DFT-HSE06 gives ZnCd3Te3S (Pmm2, No. 25) a lowest zone-center optical phonon frequency (negative if imaginary) of 34.35 cm^-1.